{"formula": "tetragonal Au2NbZr5", "sg": "P-4m2", "xc": "MACE-MPA-0 (machine-learned potential)", "S-wave velocity of the polycrystalline material [km/s]": 2.176, "elastic Debye temperature θD [K]": 267.8}
{"formula": "Sr6S5Se", "sg": "C2/m", "case": "(010) surface, 19.1 Å film", "xc": "r2SCAN", "conduction band minimum below the vacuum level [eV]": 1.74}